Computed values

GaAl3N3P [Amm2], neutral P vacancy, 64-atom cell, from the pure elements by BEEF-vdW (remark: doubtful: it includes the strain energy of another functional's geometry) -> E_form -0.34 eV